MACE-MPA-0 (machine-learned potential) gives Au1 O2 Sr1 [R3̄m, #166] a cell volume per atom of 20 Å^3/atom.
DFT-PBEsol gives In3PbBi [P21/m] a cell volume per atom of 28 Å^3/atom.
r2SCAN+D3(BJ) predicts that Mo1 Se4 Te4 W3 [Cm, #8] has a cell volume per atom of 23 Å^3/atom.
r2SCAN+rVV10 gives Hf1 Se1 Ta1 Te3 [Pm, #6] (+1% biaxial strain in the (001) plane) a cell volume per atom of 28 Å^3/atom.